Computed values

formula  space group  system  functional  remark  result
rhombohedral gallium aluminum arsenide (Ga₂AlAs₃)  R3  Ge replacing Al (site 1 of 2), sublattice concentration 1/8  HSE06  doubtful: it includes the strain energy of another functional's geometry  substitution energy 2.24 eV
tetragonal Fe-Al-Sn compound Fe₆AlSn  P4/mmm  -  PBEsol  -  density of states within about 0.4 eV of the Fermi level 0.919 states/eV per atom; spin polarisation near the Fermi level -29.46 %; largest spin moment on one atom 2.595 μB
thortveitite (Sc2Si2O7)  C2/m  Na substituting for Sc, 1 in 6  r²SCAN+rVV10  doubtful: it includes the strain energy of another functional's geometry  substitution energy 9.66 eV
In2S  R-3m  Tl substituting for In (3-fold site), 1 in 16  HSE06  -  density of states within about 0.4 eV of the Fermi level 0.287 states/eV per atom
orthorhombic Ca-La-Zn compound CaLa₂Zn  Immm  (001) surface, t_film = 18.4 Å  r²SCAN+SOC  -  density of states within about 0.2 eV of the Fermi level 1.244 states/eV per atom
monoclinic zirconium titanium carbide (Zr₂Ti₂C₃)  C2/m  (001) surface, t_film = 15.8 Å  r²SCAN+rVV10  -  density of states within about 0.2 eV of the Fermi level 0.572 states/eV per atom
monoclinic Mn-Fe compound Mn₂Fe  C2/m  -  MACE-MPA-0 (machine-learned potential)  -  formation energy -0.03 eV/atom
tetragonal Zr-Au compound Zr₈Au  I4/mmm  (001) surface, t_film = 6.3 Å  PBEsol  -  surface energy 1.67 J/m2